Relaxed structures from a DFT study of the gas-phase protolysis Ta(OH)F4 + H2O → Ta(OH)2F3 + HF

They can include metastable forms and fragments. Learned potentials proposed many of the starting structures.

The reactants' complex (4 F, 3 H, 2 O and 1 Ta atoms, singlet), relaxed in ωB97X-D3(BJ):
10
pbc="F F F"
Ta -0.386 0.144 -0.246
F -0.715 0.85 1.483
F 0.462 -1.037 -1.463
F -1.724 -1.148 0.047
F 1.207 1.193 -0.281
O -1.372 1.263 -1.357
H -1.309 2.079 -1.859
O 0.92 -1.161 1.112
H 1.706 -1.495 0.657
H 1.211 -0.69 1.907
